First-principles data

* K(HF)(H2PO4) (space group P21/c, no. 14), CB electrons: r2SCAN + spin-orbit coupling Seebeck coefficient S at T = 600 K and doping concentration 1e+18 cm⁻³ -502 uV/K, Seebeck coefficient S at T = 600 K and doping concentration 1e+19 cm⁻³ -306 uV/K, Seebeck coefficient S at T = 600 K and doping concentration 1e+20 cm⁻³ -130 uV/K
* SrYAuSe3 (space group P21/m, no. 11), CB electrons: r2SCAN + spin-orbit coupling (remark: The undoped crystal's own electrons and holes change the coefficient by 10 μV/K or more up to 10¹⁸ per cm³ at 600 K and up to 10¹⁹ at 900 K, and the second set's often at heavier doping and lower temperature too. Those values hang on the gap, and on giving electrons and holes the same relaxation time. r2SCAN usually makes a gap too narrow. HSE06 gives these bands a gap of 0.91 eV) Seebeck coefficient S at T = 600 K and doping concentration 1e+18 cm⁻³ -280 uV/K, Seebeck coefficient S at T = 600 K and doping concentration 1e+19 cm⁻³ -300 uV/K, Seebeck coefficient S at T = 600 K and doping concentration 1e+20 cm⁻³ -136 uV/K
* Lu2CCl2 (space group R-3m), holes: r2SCAN + spin-orbit coupling (remark: The undoped crystal's own electrons and holes change the coefficient by 10 μV/K or more up to 10¹⁹ per cm³ at 900 K, and the second set's often at heavier doping and lower temperature too. Those values hang on the gap, and on giving electrons and holes the same relaxation time. r2SCAN usually makes a gap too narrow. HSE06 gives these bands a gap of 1.68 eV) Seebeck coefficient S at T = 600 K and doping concentration 1e+18 cm⁻³ 816 uV/K, Seebeck coefficient S at T = 600 K and doping concentration 1e+19 cm⁻³ 618 uV/K, Seebeck coefficient S at T = 600 K and doping concentration 1e+20 cm⁻³ 421 uV/K, Seebeck coefficient S at T = 600 K and doping concentration 1e+21 cm⁻³ 231 uV/K
* AuAsO3 (space group C2/m, no. 12), CB electrons: HSE06 + spin-orbit coupling Seebeck coefficient S at T = 600 K and doping concentration 1e+18 cm⁻³ -190 uV/K, Seebeck coefficient S at T = 600 K and doping concentration 1e+19 cm⁻³ -257 uV/K, Seebeck coefficient S at T = 600 K and doping concentration 1e+20 cm⁻³ -107 uV/K